Relaxed structures from a DFT study of an adlayer of acac on Al-terminated NiAl(100)

They can include metastable forms and reference structures, such as a clean host or a free molecule. Learned potentials proposed many of the starting structures, and made any amorphous part.

A slab (Al72C25H35Ni54O10), relaxed in rev-vdW-DF2 with the first 72 atoms held:
196
Lattice="12.2214 0 0 0 12.2214 0 0 0 30" pbc="T T F"
Al 2.037 0 6
Al 6.111 0 6
Al 10.184 0 6
Al 0 2.037 6
Al 4.074 2.037 6
Al 8.148 2.037 6
Al 2.037 4.074 6
Al 6.111 4.074 6
Al 10.184 4.074 6
Al 0 6.111 6
Al 4.074 6.111 6
Al 8.148 6.111 6
Al 2.037 8.148 6
Al 6.111 8.148 6
Al 10.184 8.148 6
Al 0 10.184 6
Al 4.074 10.184 6
Al 8.148 10.184 6
Ni 0 0 7.44
Ni 4.074 0 7.44
Ni 8.148 0 7.44
Ni 2.037 2.037 7.44
Ni 6.111 2.037 7.44
Ni 10.184 2.037 7.44
Ni 0 4.074 7.44
Ni 4.074 4.074 7.44
Ni 8.148 4.074 7.44
Ni 2.037 6.111 7.44
Ni 6.111 6.111 7.44
Ni 10.184 6.111 7.44
Ni 0 8.148 7.44
Ni 4.074 8.148 7.44
Ni 8.148 8.148 7.44
Ni 2.037 10.184 7.44
Ni 6.111 10.184 7.44
Ni 10.184 10.184 7.44
Al 2.037 0 8.881
Al 6.111 0 8.881
Al 10.184 0 8.881
Al 0 2.037 8.881
Al 4.074 2.037 8.881
Al 8.148 2.037 8.881
Al 2.037 4.074 8.881
Al 6.111 4.074 8.881
Al 10.184 4.074 8.881
Al 0 6.111 8.881
Al 4.074 6.111 8.881
Al 8.148 6.111 8.881
Al 2.037 8.148 8.881
Al 6.111 8.148 8.881
Al 10.184 8.148 8.881
Al 0 10.184 8.881
Al 4.074 10.184 8.881
Al 8.148 10.184 8.881
Ni 0 0 10.321
Ni 4.074 0 10.321
Ni 8.148 0 10.321
Ni 2.037 2.037 10.321
Ni 6.111 2.037 10.321
Ni 10.184 2.037 10.321
Ni 0 4.074 10.321
Ni 4.074 4.074 10.321
Ni 8.148 4.074 10.321
Ni 2.037 6.111 10.321
Ni 6.111 6.111 10.321
Ni 10.184 6.111 10.321
Ni 0 8.148 10.321
Ni 4.074 8.148 10.321
Ni 8.148 8.148 10.321
Ni 2.037 10.184 10.321
Ni 6.111 10.184 10.321
Ni 10.184 10.184 10.321
Al 2.017 0.01 11.742
Al 4.079 2.033 11.729
Al 8.143 2.028 11.749
Al 12.22 2.035 11.745
Al 2.027 4.077 11.733
Al 0.003 6.097 11.727
Al 4.076 6.121 11.73
Al 8.157 6.116 11.739
Al 2.055 8.157 11.733
Al 6.122 8.151 11.748
Al 4.079 10.148 11.726
Al 10.186 12.207 11.749
Al 6.133 0.005 11.758
Al 6.112 4.066 11.763
Al 10.176 4.078 11.756
Al 10.166 8.15 11.763
Al 8.145 10.195 11.757
Al 12.213 10.197 11.751
Ni 4.061 12.158 13.011
Ni 10.185 2.026 13.105
Ni 4.046 4.098 13.144
Ni 0.021 8.137 13.076
Ni 2.006 2.061 13.213
Ni 8.124 4.043 13.219
Ni 0.007 4.072 13.238
Ni 2.039 6.115 13.197
Ni 6.111 6.119 13.157
Ni 10.228 6.106 13.202
Ni 4.1 8.129 13.25
Ni 2.027 10.231 13.229
Ni 6.122 10.174 13.241
Ni 10.161 10.178 13.239
Ni 8.148 0.009 13.286
Ni 6.159 2.039 13.283
Ni 8.116 8.209 13.268
Ni 0.043 12.209 13.262
Al 4.103 2.085 14.462
Al 8.16 6.099 14.471
Al 2.029 8.165 14.546
Al 10.204 0.008 14.56
Al 12.186 2.051 14.598
Al 2.043 4.089 14.605
Al 10.186 4.099 14.62
Al 0.009 6.144 14.57
Al 4.07 6.109 14.57
Al 6.107 8.114 14.641
Al 10.172 8.114 14.627
Al 12.215 10.139 14.608
Al 4.063 10.171 14.556
Al 6.034 12.212 14.611
Al 2.177 0.122 14.705
Al 8.194 2.046 14.654
Al 6.062 4.094 14.664
Al 8.138 10.219 14.661
O 3.684 0.991 15.839
O 4.579 5.912 16.244
O 12.107 9.387 16.222
C 4.736 0.062 16.273
O 8.873 2.26 16.296
C 10.048 3.077 16.41
O 2.196 4.134 16.37
O 2.115 7.795 16.361
C 11.27 8.241 16.378
O 6.323 8.336 16.406
O 8.132 10.49 16.444
O 1.749 11.617 16.377
O 10.521 12.209 16.379
C 5.299 4.709 16.55
C 12.137 6.914 16.535
C 11.378 2.192 16.554
C 4.021 10.928 16.555
C 11.198 0.858 17.037
H 7.149 5.793 17.009
C 1.257 7.069 17.001
C 2.666 10.972 17.021
H 12.089 2.751 17.176
H 11.579 6.207 17.163
H 4.652 10.307 17.2
C 3.068 3.592 17.253
C 4.413 3.773 17.289
H 5.967 1.472 17.389
C 6.522 4.987 17.43
H 7.135 4.076 17.503
C 5.347 0.581 17.567
H 9.162 4.657 17.625
H 2.019 1.803 17.748
C 9.94 3.886 17.704
C 10.504 8.402 17.689
C 6.156 8.62 17.651
H 9.949 9.344 17.663
C 7.836 10.475 17.701
H 9.79 7.578 17.85
H 4.171 7.855 17.759
H 10.892 4.389 17.935
H 8.482 0.273 18.019
H 5.988 12.026 18.001
H 4.914 3.203 18.074
H 2.759 6.03 18.126
H 1.21 9.855 18.102
H 4.567 0.829 18.309
C 2.392 2.706 18.259
C 1.749 6.441 18.264
C 6.94 9.582 18.299
C 2.213 10.275 18.262
C 11.742 0.405 18.355
C 5.056 7.942 18.405
H 11.778 11.532 18.405
H 0.514 0.829 18.538
H 6.238 5.273 18.462
C 8.484 11.529 18.549
H 9.683 3.225 18.555
H 1.062 5.663 18.617
H 11.199 8.434 18.552
H 2.921 9.502 18.575
H 1.528 3.225 18.707
H 5.334 6.91 18.656
H 9.535 11.255 18.72
H 1.796 7.232 19.036
H 11.079 0.795 19.148
H 3.072 2.399 19.064
H 2.157 11.031 19.067
H 4.827 8.479 19.335
H 6.755 9.726 19.363
H 7.985 11.625 19.522

A slab (Al72C25H35Ni54O10), relaxed in rev-vdW-DF2 with the first 72 atoms held:
196
Lattice="12.2214 0 0 0 12.2214 0 0 0 30" pbc="T T F"
Al 2.037 0 6
Al 6.111 0 6
Al 10.184 0 6
Al 0 2.037 6
Al 4.074 2.037 6
Al 8.148 2.037 6
Al 2.037 4.074 6
Al 6.111 4.074 6
Al 10.184 4.074 6
Al 0 6.111 6
Al 4.074 6.111 6
Al 8.148 6.111 6
Al 2.037 8.148 6
Al 6.111 8.148 6
Al 10.184 8.148 6
Al 0 10.184 6
Al 4.074 10.184 6
Al 8.148 10.184 6
Ni 0 0 7.44
Ni 4.074 0 7.44
Ni 8.148 0 7.44
Ni 2.037 2.037 7.44
Ni 6.111 2.037 7.44
Ni 10.184 2.037 7.44
Ni 0 4.074 7.44
Ni 4.074 4.074 7.44
Ni 8.148 4.074 7.44
Ni 2.037 6.111 7.44
Ni 6.111 6.111 7.44
Ni 10.184 6.111 7.44
Ni 0 8.148 7.44
Ni 4.074 8.148 7.44
Ni 8.148 8.148 7.44
Ni 2.037 10.184 7.44
Ni 6.111 10.184 7.44
Ni 10.184 10.184 7.44
Al 2.037 0 8.881
Al 6.111 0 8.881
Al 10.184 0 8.881
Al 0 2.037 8.881
Al 4.074 2.037 8.881
Al 8.148 2.037 8.881
Al 2.037 4.074 8.881
Al 6.111 4.074 8.881
Al 10.184 4.074 8.881
Al 0 6.111 8.881
Al 4.074 6.111 8.881
Al 8.148 6.111 8.881
Al 2.037 8.148 8.881
Al 6.111 8.148 8.881
Al 10.184 8.148 8.881
Al 0 10.184 8.881
Al 4.074 10.184 8.881
Al 8.148 10.184 8.881
Ni 0 0 10.321
Ni 4.074 0 10.321
Ni 8.148 0 10.321
Ni 2.037 2.037 10.321
Ni 6.111 2.037 10.321
Ni 10.184 2.037 10.321
Ni 0 4.074 10.321
Ni 4.074 4.074 10.321
Ni 8.148 4.074 10.321
Ni 2.037 6.111 10.321
Ni 6.111 6.111 10.321
Ni 10.184 6.111 10.321
Ni 0 8.148 10.321
Ni 4.074 8.148 10.321
Ni 8.148 8.148 10.321
Ni 2.037 10.184 10.321
Ni 6.111 10.184 10.321
Ni 10.184 10.184 10.321
Al 8.14 2.029 11.714
Al 6.099 4.096 11.736
Al 10.217 4.085 11.74
Al 6.098 8.147 11.745
Al 8.139 10.179 11.733
Al 6.104 12.216 11.713
Al 10.201 12.208 11.719
Al 2.004 0.007 11.754
Al 0.028 2.043 11.767
Al 4.063 2.068 11.766
Al 2.036 4.075 11.779
Al 0.015 6.088 11.755
Al 4.062 6.112 11.775
Al 8.137 6.119 11.752
Al 2.064 8.141 11.771
Al 10.168 8.138 11.752
Al 0.013 10.185 11.754
Al 4.071 10.167 11.758
Ni 4.019 0.011 13.045
Ni 10.19 2.032 13.086
Ni 8.211 4.028 13.116
Ni 0.01 8.126 13.094
Ni 8.175 0.004 13.192
Ni 6.12 2.039 13.205
Ni 10.198 6.111 13.21
Ni 6.072 6.199 13.227
Ni 6.105 10.148 13.2
Ni 10.161 10.171 13.194
Ni 2.042 2.084 13.334
Ni 0.022 4.064 13.299
Ni 4.024 4.072 13.298
Ni 2.039 6.079 13.297
Ni 4.085 8.192 13.35
Ni 8.102 8.181 13.261
Ni 2.095 10.174 13.288
Ni 12.211 12.213 13.262
Al 6.149 0.018 14.425
Al 6.18 4.098 14.433
Al 8.14 6.068 14.514
Al 10.164 12.217 14.518
Al 2.023 0.023 14.606
Al 12.149 2.033 14.628
Al 8.177 2.056 14.558
Al 10.171 4.093 14.611
Al 4.102 6.108 14.614
Al 12.184 6.152 14.614
Al 2.02 8.134 14.638
Al 10.137 8.136 14.604
Al 12.208 10.126 14.572
Al 8.135 10.219 14.584
Al 4.126 2.01 14.66
Al 6.127 8.181 14.684
Al 4.176 10.36 14.728
Al 2.016 4.082 14.762
O 5.171 11.87 15.885
O 8.748 2.251 16.236
O 12.034 9.463 16.228
C 4.279 0.73 16.326
O 10.368 12.188 16.35
C 9.917 3.063 16.385
O 4.221 5.761 16.369
C 11.144 8.357 16.384
O 3.5 10.035 16.444
O 7.966 10.43 16.361
C 11.956 6.956 16.529
O 1.953 7.775 16.488
O 6.104 8.211 16.495
C 2.885 0.094 16.604
C 11.228 2.17 16.568
O 1.855 4.081 16.601
C 11.029 0.834 17.028
H 6.511 4.208 17.119
C 1.015 7.189 17.131
C 2.873 10.966 17.078
H 2.281 0.773 17.223
H 11.92 2.716 17.215
H 11.334 6.309 17.162
H 5.866 1.707 17.438
C 4.589 5.08 17.401
H 8.891 4.576 17.547
H 6.572 5.937 17.492
C 7.475 10.676 17.527
H 8.12 0.51 17.595
C 4.881 1.247 17.626
H 9.831 9.534 17.61
C 9.733 3.876 17.666
C 6.045 5.006 17.739
C 10.357 8.573 17.673
C 5.869 8.746 17.652
C 2.358 4.02 17.802
H 9.61 7.777 17.829
H 10.631 4.468 17.902
H 3.956 7.859 17.889
H 1.082 10.177 17.875
H 4.234 2.007 18.08
C 6.507 9.882 18.149
C 3.652 4.389 18.175
H 5.019 0.417 18.345
C 2.066 10.519 18.253
C 8.02 11.861 18.264
C 11.544 0.36 18.352
H 11.477 11.49 18.433
H 0.362 0.68 18.502
H 9.509 3.215 18.528
C 4.838 8.074 18.507
C 1.262 6.907 18.581
H 11.023 8.607 18.559
H 9.034 11.618 18.621
H 2.554 9.655 18.72
H 1.447 2.322 18.751
H 0.45 3.783 18.787
H 6.209 4.727 18.79
H 2.318 6.701 18.795
C 1.483 3.418 18.867
H 0.628 6.09 18.944
H 5.218 7.118 18.899
H 1.925 11.32 18.989
H 0.962 7.816 19.136
H 6.194 10.207 19.141
H 7.396 12.115 19.13
H 10.951 0.835 19.153
H 3.978 4.068 19.166
H 4.56 8.704 19.362
H 1.865 3.638 19.873

A slab (Al72C25H35Ni54O10), relaxed in rev-vdW-DF2 with the first 72 atoms held:
196
Lattice="12.2214 0 0 0 12.2214 0 0 0 30" pbc="T T F"
Al 2.037 0 6
Al 6.111 0 6
Al 10.184 0 6
Al 0 2.037 6
Al 4.074 2.037 6
Al 8.148 2.037 6
Al 2.037 4.074 6
Al 6.111 4.074 6
Al 10.184 4.074 6
Al 0 6.111 6
Al 4.074 6.111 6
Al 8.148 6.111 6
Al 2.037 8.148 6
Al 6.111 8.148 6
Al 10.184 8.148 6
Al 0 10.184 6
Al 4.074 10.184 6
Al 8.148 10.184 6
Ni 0 0 7.44
Ni 4.074 0 7.44
Ni 8.148 0 7.44
Ni 2.037 2.037 7.44
Ni 6.111 2.037 7.44
Ni 10.184 2.037 7.44
Ni 0 4.074 7.44
Ni 4.074 4.074 7.44
Ni 8.148 4.074 7.44
Ni 2.037 6.111 7.44
Ni 6.111 6.111 7.44
Ni 10.184 6.111 7.44
Ni 0 8.148 7.44
Ni 4.074 8.148 7.44
Ni 8.148 8.148 7.44
Ni 2.037 10.184 7.44
Ni 6.111 10.184 7.44
Ni 10.184 10.184 7.44
Al 2.037 0 8.881
Al 6.111 0 8.881
Al 10.184 0 8.881
Al 0 2.037 8.881
Al 4.074 2.037 8.881
Al 8.148 2.037 8.881
Al 2.037 4.074 8.881
Al 6.111 4.074 8.881
Al 10.184 4.074 8.881
Al 0 6.111 8.881
Al 4.074 6.111 8.881
Al 8.148 6.111 8.881
Al 2.037 8.148 8.881
Al 6.111 8.148 8.881
Al 10.184 8.148 8.881
Al 0 10.184 8.881
Al 4.074 10.184 8.881
Al 8.148 10.184 8.881
Ni 0 0 10.321
Ni 4.074 0 10.321
Ni 8.148 0 10.321
Ni 2.037 2.037 10.321
Ni 6.111 2.037 10.321
Ni 10.184 2.037 10.321
Ni 0 4.074 10.321
Ni 4.074 4.074 10.321
Ni 8.148 4.074 10.321
Ni 2.037 6.111 10.321
Ni 6.111 6.111 10.321
Ni 10.184 6.111 10.321
Ni 0 8.148 10.321
Ni 4.074 8.148 10.321
Ni 8.148 8.148 10.321
Ni 2.037 10.184 10.321
Ni 6.111 10.184 10.321
Ni 10.184 10.184 10.321
Al 2.018 0.01 11.742
Al -0.001 2.035 11.745
Al 4.079 2.033 11.73
Al 8.142 2.031 11.748
Al 2.026 4.077 11.733
Al 0.001 6.096 11.727
Al 4.076 6.121 11.73
Al 8.156 6.117 11.741
Al 2.056 8.157 11.733
Al 6.123 8.15 11.749
Al 4.08 10.148 11.725
Al 10.187 12.208 11.747
Al 6.133 0.006 11.757
Al 6.111 4.068 11.764
Al 10.175 4.079 11.756
Al 10.165 8.149 11.763
Al 8.145 10.194 11.756
Al 12.214 10.196 11.75
Ni 4.061 12.157 13.011
Ni 10.185 2.027 13.104
Ni 4.045 4.097 13.144
Ni 0.021 8.136 13.075
Ni 2.006 2.058 13.215
Ni 8.122 4.046 13.222
Ni 0.005 4.071 13.238
Ni 2.036 6.114 13.195
Ni 6.11 6.122 13.163
Ni 10.225 6.105 13.203
Ni 2.029 10.23 13.228
Ni 6.122 10.174 13.24
Ni 10.164 10.178 13.235
Ni 8.148 0.014 13.278
Ni 6.157 2.042 13.285
Ni 4.105 8.129 13.251
Ni 8.114 8.208 13.273
Ni 0.046 12.21 13.262
Al 4.102 2.084 14.465
Al 8.159 6.101 14.477
Al 2.029 8.163 14.545
Al 10.204 0.009 14.556
Al 12.186 2.051 14.599
Al 2.041 4.089 14.604
Al 10.185 4.098 14.622
Al 0.006 6.143 14.569
Al 4.067 6.111 14.565
Al 10.172 8.116 14.625
Al 12.216 10.139 14.605
Al 4.065 10.167 14.552
Al 6.035 12.213 14.61
Al 2.178 0.119 14.709
Al 8.193 2.046 14.652
Al 6.06 4.097 14.668
Al 6.111 8.122 14.656
Al 8.141 10.224 14.651
O 3.683 0.982 15.837
O 4.553 5.905 16.243
O 12.108 9.387 16.219
C 4.738 0.056 16.274
O 8.873 2.252 16.294
C 10.047 3.071 16.41
O 2.183 4.125 16.371
O 2.115 7.784 16.357
C 11.267 8.243 16.375
O 6.294 8.343 16.431
O 8.124 10.521 16.426
O 1.754 11.601 16.378
O 10.528 12.203 16.373
C 5.284 4.708 16.549
C 12.131 6.915 16.534
C 11.376 2.189 16.558
C 4.029 10.918 16.55
C 11.204 0.851 17.033
H 7.126 5.803 17.016
C 1.253 7.066 16.999
C 2.674 10.948 17.011
H 12.086 2.748 17.181
H 11.572 6.211 17.163
H 4.663 10.289 17.185
C 3.058 3.584 17.252
C 4.403 3.766 17.285
H 5.961 1.466 17.399
C 6.494 5.004 17.442
H 7.107 4.096 17.54
C 5.338 0.576 17.572
H 9.147 4.645 17.621
C 9.932 3.881 17.703
C 10.5 8.411 17.685
C 6.21 8.611 17.686
H 9.945 9.354 17.656
C 7.843 10.515 17.686
H 2.019 1.791 17.75
H 9.784 7.589 17.847
H 10.88 4.392 17.933
H 4.52 7.31 17.899
H 8.478 0.324 17.973
H 5.972 12.02 18.014
H 4.907 3.196 18.068
H 2.744 6.015 18.127
H 1.198 9.866 18.105
C 2.231 10.214 18.234
C 11.76 0.388 18.343
H 4.55 0.826 18.305
C 2.385 2.698 18.259
C 1.739 6.44 18.264
C 6.983 9.604 18.302
H 11.781 11.514 18.392
H 0.542 0.794 18.511
H 6.184 5.311 18.458
C 5.217 7.867 18.533
H 11.193 8.446 18.549
H 2.898 9.374 18.453
C 8.479 11.589 18.52
H 9.68 3.219 18.555
H 1.045 5.671 18.623
H 1.518 3.213 18.704
H 9.528 11.32 18.708
H 1.799 7.233 19.032
H 11.117 0.789 19.148
H 3.066 2.397 19.066
H 2.275 10.918 19.086
H 5.743 7.15 19.183
H 4.694 8.567 19.202
H 6.829 9.735 19.373
H 7.969 11.7 19.486

A slab (Al72C25H35Ni54O10), relaxed in rev-vdW-DF2 with the first 72 atoms held:
196
Lattice="12.2214 0 0 0 12.2214 0 0 0 30" pbc="T T F"
Al 2.037 0 6
Al 6.111 0 6
Al 10.184 0 6
Al 0 2.037 6
Al 4.074 2.037 6
Al 8.148 2.037 6
Al 2.037 4.074 6
Al 6.111 4.074 6
Al 10.184 4.074 6
Al 0 6.111 6
Al 4.074 6.111 6
Al 8.148 6.111 6
Al 2.037 8.148 6
Al 6.111 8.148 6
Al 10.184 8.148 6
Al 0 10.184 6
Al 4.074 10.184 6
Al 8.148 10.184 6
Ni 0 0 7.44
Ni 4.074 0 7.44
Ni 8.148 0 7.44
Ni 2.037 2.037 7.44
Ni 6.111 2.037 7.44
Ni 10.184 2.037 7.44
Ni 0 4.074 7.44
Ni 4.074 4.074 7.44
Ni 8.148 4.074 7.44
Ni 2.037 6.111 7.44
Ni 6.111 6.111 7.44
Ni 10.184 6.111 7.44
Ni 0 8.148 7.44
Ni 4.074 8.148 7.44
Ni 8.148 8.148 7.44
Ni 2.037 10.184 7.44
Ni 6.111 10.184 7.44
Ni 10.184 10.184 7.44
Al 2.037 0 8.881
Al 6.111 0 8.881
Al 10.184 0 8.881
Al 0 2.037 8.881
Al 4.074 2.037 8.881
Al 8.148 2.037 8.881
Al 2.037 4.074 8.881
Al 6.111 4.074 8.881
Al 10.184 4.074 8.881
Al 0 6.111 8.881
Al 4.074 6.111 8.881
Al 8.148 6.111 8.881
Al 2.037 8.148 8.881
Al 6.111 8.148 8.881
Al 10.184 8.148 8.881
Al 0 10.184 8.881
Al 4.074 10.184 8.881
Al 8.148 10.184 8.881
Ni 0 0 10.321
Ni 4.074 0 10.321
Ni 8.148 0 10.321
Ni 2.037 2.037 10.321
Ni 6.111 2.037 10.321
Ni 10.184 2.037 10.321
Ni 0 4.074 10.321
Ni 4.074 4.074 10.321
Ni 8.148 4.074 10.321
Ni 2.037 6.111 10.321
Ni 6.111 6.111 10.321
Ni 10.184 6.111 10.321
Ni 0 8.148 10.321
Ni 4.074 8.148 10.321
Ni 8.148 8.148 10.321
Ni 2.037 10.184 10.321
Ni 6.111 10.184 10.321
Ni 10.184 10.184 10.321
Al 2.004 0.006 11.74
Al 6.114 0.011 11.723
Al 8.132 2.041 11.746
Al 0.002 6.089 11.734
Al 8.15 6.114 11.738
Al 2.061 8.147 11.742
Al 6.11 8.135 11.738
Al 0.006 10.187 11.743
Al 4.081 10.175 11.738
Al 8.151 10.19 11.734
Al 10.198 12.214 11.725
Al 0.021 2.038 11.76
Al 4.079 2.053 11.762
Al 2.035 4.066 11.757
Al 6.101 4.078 11.766
Al 10.178 4.081 11.757
Al 4.067 6.116 11.75
Al 10.168 8.145 11.752
Ni 4.019 12.219 13.023
Ni 10.188 2.035 13.096
Ni 0.015 8.129 13.073
Ni 8.2 0.011 13.215
Ni 8.116 4.05 13.217
Ni 4.053 4.066 13.205
Ni 2.023 6.096 13.21
Ni 6.096 6.116 13.163
Ni 10.205 6.117 13.198
Ni 6.129 10.144 13.163
Ni 2.086 10.175 13.24
Ni 10.171 10.179 13.208
Ni 12.211 12.198 13.246
Ni 2.071 2.056 13.303
Ni 6.11 2.098 13.296
Ni 0.012 4.061 13.252
Ni 4.094 8.214 13.278
Ni 8.115 8.202 13.253
Al 6.164 0.023 14.412
Al 8.146 6.101 14.476
Al 10.19 0.004 14.552
Al 12.186 2.041 14.601
Al 8.191 2.06 14.622
Al 10.181 4.102 14.61
Al 12.198 6.141 14.581
Al 4.057 6.15 14.553
Al 2.024 8.144 14.585
Al 6.108 8.126 14.637
Al 10.156 8.134 14.607
Al 12.215 10.12 14.561
Al 8.137 10.217 14.608
Al 2.017 12.217 14.582
Al 4.108 1.953 14.705
Al 2.054 4.093 14.655
Al 6.032 4.108 14.714
Al 4.179 10.322 14.701
O 5.116 11.728 15.781
O 4.568 5.98 16.223
O 12.106 9.417 16.2
C 4.254 0.575 16.336
O 8.854 2.267 16.274
C 10.027 3.081 16.398
O 2.135 4.234 16.425
O 2.027 7.694 16.388
C 11.212 8.308 16.369
O 6.227 8.42 16.401
O 3.47 9.924 16.398
O 8.06 10.559 16.375
O 10.481 12.212 16.38
C 11.361 2.189 16.544
C 12.013 6.934 16.526
C 5.263 4.783 16.587
C 2.833 12.185 16.553
C 11.146 0.866 17.041
H 7.127 5.86 17.002
C 1.124 7.061 17.039
C 2.833 10.836 17.041
H 2.244 0.64 17.185
H 12.062 2.747 17.179
H 11.405 6.268 17.153
C 2.992 3.789 17.371
C 4.346 3.927 17.389
C 6.476 5.101 17.47
H 5.854 1.398 17.564
H 7.067 4.187 17.628
H 9.129 4.649 17.611
C 5.986 8.807 17.604
H 9.919 9.504 17.608
C 7.609 10.712 17.576
H 8.27 0.533 17.734
C 4.895 0.869 17.687
C 9.911 3.882 17.694
C 10.439 8.54 17.666
H 4.195 7.648 17.767
H 9.69 7.749 17.84
H 10.859 4.39 17.93
H 1.052 10.099 17.88
H 1.771 2.209 18.192
H 4.828 3.454 18.247
C 6.661 9.887 18.182
C 2.059 10.396 18.237
H 5.09 12.134 18.204
H 4.244 1.477 18.321
C 11.621 0.437 18.395
H 2.539 6.121 18.358
C 1.525 6.547 18.383
C 4.964 8.076 18.419
C 8.178 11.854 18.363
C 2.28 3.128 18.522
H 9.651 3.22 18.543
H 6.169 5.481 18.463
H 11.123 8.566 18.538
H 11.599 11.567 18.499
H 0.406 0.824 18.607
H 2.525 9.504 18.672
H 9.194 11.584 18.689
H 0.801 5.818 18.763
H 1.493 3.792 18.911
H 5.447 7.24 18.949
H 1.968 11.193 18.985
H 10.954 0.893 19.148
H 1.529 7.407 19.077
H 4.534 8.743 19.177
H 6.388 10.137 19.207
H 2.958 2.879 19.349
H 7.571 12.068 19.252
